Calculations on one O-for-Si substitution 1.9 Å deep in NbSi₂(101̄2) with Si termination (O relaxes off the site) with r²SCAN+rVV10 on rescaled rev-vdW-DF2 geometries (remark: the same calculation in rev-vdW-DF2 missed its lab check on pure metals; metastable, as a structure with a displaced host atom lies lower) yield an O-for-Si substitutional energy with μ(O) = E(H₂O, gas) − E(H₂, gas) and μ(Si) = E(solid Si) per atom of 1.57 eV and an energy of the impurity at this site relative to the same kind of site 4.1 Å deep (negative means more stable here) of -1.09 eV.